[PET-OMat-S (machine-learned potential)] TiMoC (space group I4̄m2), (001) in-plane biaxial strain of -0.5%: volume = 12.9 Å3/atom